crystal	case	method	remark	common logarithm of the forward reaction rate coefficient (per second, from the adsorbed state) at 250 °C
amorphous HfO2 with 6.7 OH per nm²	reaction O-[C3H9Si]* + LaCp3 → O-La(C5H5)2* + [C3H9Si]C5H5 (LaCp3 = tris(cyclopentadienyl)lanthanum) at a full inhibitor layer of (dimethylamino)trimethylsilane (bound by SiMe3(NMe2) + H* → SiC3H9* + C2H7N; 2.5 per nm²), less one molecule per cell,, 1.19 nm² cell, gas at 10 Pa	transition-state theory on rev-vdW-DF2//r2SCAN+rVV10	not checked against measurements; a spectator ligand has slipped on or left its metal; one patch of a glass that a learned potential made; with estimated vibrations	-11.4
amorphous Al2O3 with 7.2 OH per nm²	reaction GaCl3 → GaCl2* + Cl* at a full inhibitor layer of aniline (bound by aniline + OH* → C6H6N* + H2O; 4.5 per nm²), less one molecule per cell,, 1.11 nm² cell, gas at 10 Pa	transition-state theory on ωB97M-V//r2SCAN+rVV10	not checked against measurements; from a constrained structure, not a true saddle; one patch of a glass that a learned potential made; the slab has a lower form; the top may be a constrained point on the way into the layer; with estimated vibrations	10.1
bare cubic TaN(100), distorted	reaction [C2H5O]* + Hf(NMe2)4 → NMe2* + [C2H5O]Hf(NMe2)3 (Hf(NMe2)4 = tetrakis(dimethylamido)hafnium) at a full inhibitor layer of ethanol (bound by EtOH → C2H5O* + ½ H2; 7.8 per nm²), less one molecule per cell,, 1.54 nm² cell, gas at 10 Pa	transition-state theory on rev-vdW-DF2//r2SCAN+rVV10	not checked against measurements; a structure isn't fully relaxed; from a constrained structure, not a true saddle; its electronic state is in doubt; the ideal slab's distortion is peculiar to this cell; with estimated vibrations	-42.4
clean tungsten (110) surface	reaction Hf(OtBu)4 → Hf(OtBu)3* + OtBu* (Hf(OtBu)4 = tetrakis(tert-butoxo)hafnium) at a full inhibitor layer of butanethiol (bound by BuSH → C4H9S* + ½ H2; 6.1 per nm²), less one molecule per cell,, supercell area 1.48 nm², p_gas = 10 Pa	transition-state theory on optB88-vdW//r2SCAN+rVV10	not checked against measurements; a surface atom is drawn up, over an unknown barrier; from a constrained structure, not a true saddle; the reference layer relaxed to a lower form; with estimated vibrations	-53.1